Simulation summary

PET-MAD-S 1.6 (machine-learned potential) predicts that Ca2 Po1 Te1 (No. 123) has an energy of mixing from CaPo and CaTe in the Fm-3m structure of 3.502 meV/atom.